compound  case  method  remark  impurity segregation energy at the most favourable site with respect to a substitutional lattice site in bulk CoSi2 (negative = exothermic) [eV]
C substituting for Si at the (112)[1-10] Σ3 symmetric tilt grain boundary in fluorite-type CoSi2  one solute atom per 1.04 nm²  RPBE  not checked against measurements  -0.68